First-principles data

Si-Si bond cleavage in SiH2(OH)-SiH2OH (a cluster model of silicon) by HF in aqueous solution, with 3 extra explicit water molecules and 1 M etchant, via an associative route by r2SCAN-D4/SMD//B3LYP-D4 (remark: this method missed its lab check; the change with temperature is unreliable) -> log10 of the per-bond transition state theory rate in s⁻¹ at 80 °C in 1 M etchant 0.6
H3PO4-promoted Si–N hydrolysis of the silicon nitride model cluster Si(OH)3-N(SiH3)2 in water, with 3 extra explicit water molecules and 1 M etchant, via an associative route by LC-ωPBE-D3(BJ)/SMD//B3LYP-D4 (remark: this method missed its lab check; the change with temperature is unreliable; ωB97M-V's Si-N barriers are far below those from measured etch rates) -> log10 of the per-bond transition state theory rate in s⁻¹ at 80 °C in 1 M etchant -0.6, log10 of the per-bond transition state theory rate in s⁻¹ at 160 °C in 1 M etchant -0.2
the aqueous cleavage of the In-N bond of In(OH)F(H2O)-NHIn(OH)2(H2O) (a cluster model of InN) by HCl, 3 further explicit waters, etchant at 1 mol/L, its parts already together, a path on which the metal first binds the new group by ωB97M-V/C-PCM//B3LYP-D4 (remark: this method missed its lab check; the change with temperature is unreliable; the metal has fewer neighbors than in many solids, so may react far more easily than its film; the metal may hold too few waters; ωB97M-V's barriers on metals are below measured ones; forms with a further bridge, which can be much lower, were left out) -> log10(k_Eyring/s⁻¹) per bond at 80 °C with 1 mol/L pre-associated etchant 1.9
aqueous-phase scission of the silicon–oxygen bond in Si(OH)2F-OSi(OH)3 (a molecular model for SiO2) by the OH⁻ ion, with 6 extra explicit water molecules and 1 M etchant, via an associative route by ωB97M-V/C-PCM//B3LYP-D4 (remark: this method missed its lab check; the change with temperature is unreliable) -> log10 of the per-bond transition state theory rate in s⁻¹ at 80 °C in 1 M etchant 6.1
the aqueous cleavage of the Si-H bond of SiH(GeH3)F-H (a cluster model of SiGe) by OH⁻, 3 further explicit waters, etchant at 1 mol/L, associative path by r2SCAN-D4/SMD//B3LYP-D4 (remark: this method missed its lab check; the change with temperature is unreliable; rough, as its top isn't a saddle) -> log10 of the per-bond transition state theory rate in s⁻¹ at 80 °C in 1 M etchant 6.8
HBr-induced splitting of Ga(OH)2(H2O)-AsH2 (GaAs model cluster) at its Ga–As bond under aqueous conditions, pathway with the new ligand coordinating to the metal first, 3 additional explicit waters, preformed etchant complex at 1 mol/L by ωB97M-V/C-PCM//B3LYP-D4 (remark: this method missed its lab check; the change with temperature is unreliable; the metal has fewer neighbors than in many solids, so may react far more easily than its film; the metal may hold too few waters; ωB97M-V's barriers on metals are below measured ones) -> log10(k_Eyring/s⁻¹) per bond at 80 °C with 1 mol/L pre-associated etchant -0.7
the aqueous cleavage of the Si-N bond of Si(OH)3-NHSi(CH3)3 (a cluster model of SiCN) by water, 3 further explicit waters, in pure water, associative path by ωB97M-V/C-PCM//B3LYP-D4 (remark: this method missed its lab check; the change with temperature is unreliable; ωB97M-V's Si-N barriers are far below those from measured etch rates) -> log₁₀(k_TST/s⁻¹) per bond (pure H₂O, 80 °C) -0.7, log₁₀(k_TST/s⁻¹) per bond (pure H₂O, 160 °C) -0.1
the aqueous cleavage of the Si-Cl bond of Si(SiH3)3-Cl (a cluster model of silicon after a halogen's etch) by F⁻, 4 further explicit waters, etchant at 1 mol/L, associative path by PBE0-D3(BJ)/SMD//B3LYP-D4 (remark: this method missed its lab check; the change with temperature is unreliable; rough, as its top isn't a saddle) -> log10 of the per-bond transition state theory rate in s⁻¹ at 80 °C in 1 M etchant 6.6
rupture of the Hf–O bond of Hf(OH)3-OHf(OH)3 (a molecular model of HfO2) on attack by acetic acid in water, 3 additional explicit waters, etchant concentration 1 mol/L, via initial coordination of the entering group to the metal by ωB97M-V/C-PCM//B3LYP-D4 (remark: this method missed its lab check; the change with temperature is unreliable; the metal has fewer neighbors than in many solids, so may react far more easily than its film; the metal may hold too few waters; ωB97M-V's barriers on metals are below measured ones; forms with a further bridge, which can be much lower, were left out) -> log10 of the per-bond transition state theory rate in s⁻¹ at 80 °C in 1 M etchant 2.4
HF attack with Si–N bond breaking at the SiF2-NH site of a SiF2NH(SiH2NH)2 ring cluster representing silicon nitride in aqueous medium, with 3 extra explicit water molecules and 1 M etchant, via an associative route by PBE0-D3(BJ)/SMD//B3LYP-D4 (remark: this method missed its lab check; the change with temperature is unreliable; ωB97M-V's Si-N barriers are far below those from measured etch rates) -> log10 of the per-bond transition state theory rate in s⁻¹ at 80 °C in 1 M etchant 3.2
H3O⁺-promoted hydrolysis of the Si–N bond of the Si3N4 model cluster SiF3-N(SiH3)2 in water, with 3 extra explicit water molecules and 1 M etchant, via an associative route by r2SCAN-D4/SMD//B3LYP-D4 (remark: this method missed its lab check; the change with temperature is unreliable; ωB97M-V's Si-N barriers are far below those from measured etch rates) -> log10 of the per-bond transition state theory rate in s⁻¹ at 80 °C in 1 M etchant 2.3, log10 of the per-bond transition state theory rate in s⁻¹ at 160 °C in 1 M etchant 2.0
Ge(SiH3)2(OH)-SiH3 + HO2⁻ reaction in aqueous solution (Ge–Si bond oxidation, SiGe cluster model), multistep oxidation in 1 M etchant with 3 extra explicit solvent waters by LC-ωPBE-D3(BJ)/SMD//B3LYP-D4 (remark: this method missed its lab check; the change with temperature is unreliable; ωB97M-V's barriers for Ge and SiGe are far above those from measured etch rates) -> log10 of the per-bond transition state theory rate in s⁻¹ at 80 °C in 1 M etchant 0.0